Computed values

Calculations on an In atom (bonded to 5 O; to 6 O without the defect; 2.96 Å from the defect) at interstitial H (charge +1; as a hydroxyl; nearest metals Ga at 2.5 Å, Ga at 2.5 Å, In at 2.7 Å, In at 2.7 Å and In at 3.0 Å) in non-crystalline InGaZnO4 formed by cooling at 3 kelvin per picosecond with r2SCAN meta-GGA (remark: such values missed their lab check, which had only other elements; a learned potential made the glass) yield a QCC C_Q for In-115 of -306 MHz and an asymmetry η_Q of the quadrupole coupling tensor of 0.17.